With MACE-MPA-0 (machine-learned potential), we obtain for TiW2 (Fd-3m, #227) a formation energy of 0.07 eV/atom.
With rMS-RPBEl, we obtain for InGa3BSb5 (R3m, #160) a formation energy of 0.09 eV/atom.
Calculations on barium hexafluoroplumbate(IV) (BaPbF6) (R-3m, #166) with WC yield a formation energy of -2.72 eV/atom.
With optB86b-vdW, we obtain for GeNb2SiSb2 (P-4m2, #115) a formation energy of -0.40 eV/atom.
Calculations on Cd3Hg3SeTe5 (Pmm2, #25) with r2SCAN+D4 yield a formation energy of -0.37 eV/atom.
With TM, we obtain for Ti2CoRuPt2Al2 (C222, #21) (remark: doubtful: it includes the strain energy of another functional's geometry) a formation energy of -0.81 eV/atom.
Calculations on ordered SnS0.5Se0.5 (R-3m, #166) with DFT (r2SCAN) yield a formation energy of -0.40 eV/atom.
With hybrid DFT (HSE06), we obtain for Ta3VWCr (Imm2, #44) a formation energy of 0.15 eV/atom.
With vdW-DF-cx, we obtain for TlSe-type In0.5Ga0.5Se a formation energy of -0.48 eV/atom.
With PET-OMAD-S (machine-learned potential), we obtain for ZrZn2Ga (I4/mmm, #139) a formation energy of -0.25 eV/atom.
Calculations on B2AlInPAs3 (Cm, #8) with SevenNet-0 (machine-learned potential) yield a formation energy of 0.05 eV/atom.
Calculations on WNiSi2 (Cm) with MACE-MPA-0 (machine-learned potential) yield a formation energy of -0.21 eV/atom.